SiO2(101) surface in the α-cristobalite phase with a silanol number of 4.9 OH/nm² (single silanols), etch step (*O)3Ti(OH) + HF(g) → (*O)3TiF + H2O(g) (HF replacing OH; Ti in place of the reacting Si atom), cell area 1.63 nm² by HSE06-D3(BJ)//r2SCAN+rVV10 (remark: not checked against measurements) → net energy change from isolated reactants to isolated products -0.40 eV, final-state energy relative to the separated reactants (products still adsorbed) -1.08 eV, desorption energy of the gas-phase product 0.68 eV
step in which adsorbed Ru(CH2CHCH2)2 and adsorbed H react to give adsorbed Ru(CH2CHCH2) and adsorbed CH3CHCH2 on Ru(0001) by r2SCAN+rVV10//rev-vdW-DF2 (remark: this method puts whole depositions too far uphill) → reaction energy at infinite separation of the adsorbed species 0.38 eV
the reaction H2* → 2 H* on Mo(110) precovered with 12.5 CO per nm², 1.12 nm² cell by r2SCAN+rVV10//rev-vdW-DF2 (remark: not checked against measurements) → reaction energy at infinite separation of the adsorbed species -0.45 eV
loss of one H atom from adsorbed CH2NH to the Ni(111) surface, leaving CHNH* and H* by optB88-vdW//rev-vdW-DF2 (remark: not checked against measurements) → reaction energy at infinite separation of the adsorbed species -0.37 eV
C6H6* dissociation to cyclo[CCHCHCHCHCH]* and H* over Cu(111) by rev-vdW-DF2 (remark: not checked against measurements) → reaction energy at infinite separation of the adsorbed species 0.92 eV
loss of one H atom from adsorbed CCHCHCHC to the Ir(211) surface, leaving CCHCHCC* and H* by optB88-vdW//rev-vdW-DF2 (remark: not checked against measurements) → reaction energy at infinite separation of the adsorbed species 0.10 eV
H-covered Si(001)-2×1, strained by −3.0% in its plane, reaction H* + H* → H2(g) (recombinative desorption) at neighbouring atoms of two dimers in one row (Si-H and Si-H), 2.22 nm² cell by rev-vdW-DF2//r2SCAN+rVV10 (remark: not checked against measurements) → ΔE to the non-interacting products (reaction energy) 2.28 eV, E_rxn, adsorbed final state, no desorption 2.20 eV, desorption energy of the gaseous product 0.08 eV
bare W(110) surface, reaction SiH3(nBu) → C4H11Si* + H* (by C-H scission; SiH3(nBu) = butylsilane), surface cell area 1.13 nm² by RPBE//r2SCAN+rVV10 (remark: not checked against measurements) → adsorbed-product state energy with respect to the isolated reactants -1.31 eV
the reaction Al(N(CH3)2)3Br* → Al(N(CH3)2)3* + Br* on Al-terminated Al3Ta(110) by rev-vdW-DF2 (remark: this method puts whole depositions too far uphill) → reaction energy at infinite separation of the adsorbed species -0.42 eV
SiH3N(CH3)2* dissociation into SiH2N(CH3)2* and H* on the Si-terminated C49-TiSi2(021) surface (a < c < b) by r2SCAN+rVV10//rev-vdW-DF2 (remark: not checked against measurements; the surface itself rearranges) → reaction energy at infinite separation of the adsorbed species -0.48 eV
the reaction cyclo[CCHCH(O)CHCHCH]* → cyclo[CCCH(O)CHCHCH]* + H* on Rh(211) by r2SCAN+rVV10//rev-vdW-DF2 (remark: not checked against measurements; the slab's lower magnetic state isn't used) → reaction energy at infinite separation of the adsorbed species -0.52 eV
reaction chain-C6* → CCCCC* + C* on Al/Co-terminated CoAl(110), chain-C6: a chain of bare carbon atoms by optB88-vdW//rev-vdW-DF2 (remark: not checked against measurements) → reaction energy at infinite separation of the adsorbed species 0.17 eV
the reaction Ni(CH2CHCH)* → Ni* + CH2CHCH* on Ni/Si-terminated NiSi(111) by r2SCAN+rVV10//rev-vdW-DF2 (remark: this method puts whole depositions too far uphill) → reaction energy at infinite separation of the adsorbed species -0.13 eV
hydroxylated monoclinic ZrO2(-111) with 4.5 bridging OH nm⁻², reaction O-H* + Mo(NMe2)4 → O-Mo(NMe2)3* + HNMe2 (Mo(NMe2)4 = tetrakis(dimethylamido)molybdenum), surface cell area 1.33 nm² by optB88-vdW//r2SCAN+rVV10 (remark: not checked against measurements; its electronic state is in doubt; the gaseous product is hardly bound there) → adsorbed-product state energy with respect to the isolated reactants -0.97 eV
amorphous HfO2 with 6.7 OH per nm², reaction O-[C4H12NSi]* + Hf(MeCp)2Me(OMe) → O-Hf(MeCp)2(OMe)* + [C4H12NSi]Me (Hf(MeCp)2Me(OMe) = methoxo(methyl)bis(methylcyclopentadienyl)hafnium) at a full inhibitor layer of bis(dimethylamino)dimethylsilane (bound by SiMe2(NMe2)2 + H* → SiC4H12N* + C2H7N; 1.7 per nm²), less one molecule per cell,, 1.19 nm² cell by optB88-vdW//r2SCAN+rVV10 (remark: not checked against measurements; one patch of a glass that a learned potential made; other bonds change too) → adsorbed-product state energy with respect to the isolated reactants -1.62 eV, E(separated products) − E(separated reactants) -0.32 eV
amorphous Si3N4 with 4.3 NH2 and 4.3 NH per 100 Å² of surface, reaction N-H* + HfCp2Cl2 → N-Hf(C5H5)Cl2* + CpH (HfCp2Cl2 = dichlorobis(cyclopentadienyl)hafnium), surface cell area 1.16 nm² by optB88-vdW//r2SCAN+rVV10 (remark: not checked against measurements; its edge-sharing tetrahedra may be unusually reactive; one patch of a glass that a learned potential made; the slab has a lower form) → adsorbed-product state energy with respect to the isolated reactants -0.03 eV, E(separated products) − E(separated reactants) 0.50 eV, ΔE_rxn (separated reactants → separated products, surface annealed) -0.15 eV, desorption energy of the gaseous by-product 0.53 eV